Calculated properties

With optB88-vdW, we obtain for TaMoS2Se2 in P3m1 (+1.5% biaxial strain in the (0001) plane) (remark: doubtful: the average over energy may be far from the value at the Fermi level itself, and can even change the other way) an average DOS within approximately ±0.4 eV of the Fermi level of 0.363 states/eV per atom.

As measured, unstrained Fe2SiO4 (Pnma) has an ordered moment of 4 μB (for Fe, 4.2 K, Fe I site). With PBEsol, we obtain for ahrensite (iron orthosilicate) (on the lattice of Pd2SiO4) an average DOS within approximately ±0.4 eV of the Fermi level of 0.471 states/eV per atom, a spin polarization P close to the Fermi level of -99.98 % and a largest local magnetic moment (spin contribution) of 3.594 μ_B.

With PET-OMat-S (machine-learned potential), we obtain for Ti2NbAl5 in Pmm2 (remark: without LO-TO splitting) an ω_max(Γ) of 349 cm^-1.

With PBEsol, we obtain for ordered Cd0.75Zn0.25Se in P2_1 (+1.5% uniaxial strain along [001]) a cell volume per atom of 26.8 Å3/atom.